| formula | symmetry | system | functional | largest shift of a host atom [Å] |
|---|---|---|---|---|
| Sn₂HfSe₆ | C2/m | neutral interstitial Cu, 27-atom host supercell | PBE+D3(BJ) | 0.326 |
| WTaS₂Se₂ | P3m1 | neutral native S interstitial, 24-atom host supercell | r²SCAN+rVV10 | 1.274 |
| cubic perovskite strontium titanium oxide | - | neutral native O interstitial, 40-atom host supercell | DFT-LDA | 0.311 |
| Pb₇S₂Te₅ | C2/m | neutral native Pb interstitial, 42-atom host supercell | GGA-PBEsol | 1.205 |
| NiFeLi₆N₄ | I222 | neutral interstitial H, 24-atom host supercell | DFT-LDA | 0.325 |
| ordered Ga₀.₅Al₁.₅BN₃ | Cm | neutral native Al interstitial, 36-atom host supercell | GGA-PBE | 2.270 |
| hexagonal yttrium disilicide | - | neutral interstitial C, 24-atom host supercell | GGA-PBEsol | 0.129 |
| monoclinic WO3 | P21/c | neutral O vacancy (site 6 of 6), 32-atom cell | GGA-PBE | 0.254 |
| BiY₂O₂ | I4/mmm | neutral interstitial C, 25-atom supercell, -0.75% in-plane biaxial strain, (001)-oriented in the ordered crystal's frame | GGA-PBEsol | 0.326 |
| 211 MAX phase AlZr₂C | - | neutral native Al interstitial, 32-atom host supercell | DFT-LDA | 0.910 |
| Ba2BiSbO4Cl2 | Amm2 | neutral O vacancy, 30-atom cell | GGA-PBE | 0.196 |
| rhombohedral antimony | - | neutral interstitial H, 32-atom host supercell | GGA-PBEsol | 0.224 |
| selenium (Se) | P3₁21 | neutral interstitial F, 27-atom host supercell | PBE+D3(BJ) | 0.396 |
| Hf2Zr2SnS10 | P-3m1 | neutral Li interstitial, 45-atom cell | PBE+D3(BJ) | 0.240 |
| ordered Al₀.₂₅In₀.₂₅Ga₀.₅P | I4̄2m | neutral interstitial Li, 32-atom host supercell | GGA-PBEsol | 0.117 |
| cubic magnesium peroxide | - | neutral interstitial Li, 24-atom host supercell | r2SCAN meta-GGA | 0.263 |
| ordered Mg₀.₇₅Cd₀.₂₅ | P6₃/mmc | neutral interstitial C, 24-atom host supercell | GGA-PBE | 0.109 |
| cubic double perovskite OsNaBa₂O₆ | - | neutral interstitial H, 30-atom host supercell | GGA-PBE | 0.563 |
| ordered Sn₀.₅Ge₀.₂₅Si₀.₂₅ | R3m | neutral interstitial O, 28-atom host supercell | GGA-PBE | 0.519 |
| ordered WS₀.₅Se₁.₅ | P3m1 | neutral native S interstitial, 24-atom host supercell | PBE+D3(BJ) | 1.487 |
| Au | Fm-3m | neutral C interstitial, 27-atom cell | GGA-PBE | 0.096 |
| cobalt disilicide (CoSi₂) | R3̄m | neutral native Si interstitial, 24-atom simulation cell, -2.25% equibiaxial strain parallel to (111) | GGA-PBEsol | 1.964 |
| Ga₂BAl₃N₆ | P31m | neutral interstitial O, 36-atom host supercell | GGA-PBEsol | 0.537 |
| Cu | Fm-3m | neutral O interstitial, 27-atom cell | GGA-PBE | 0.164 |